r2SCAN run on Cl substituting for Co at the Σ3 (112)[1-10] symmetric tilt grain boundary in fluorite CoSi2, substituting for Co 2.0 Å from the boundary plane, one solute atom per 1.04 nm² (remark: not checked against measurements) finished: segregation energy E_seg (zero: solute substituting in bulk CoSi2, negative: bound) = 0.30 eV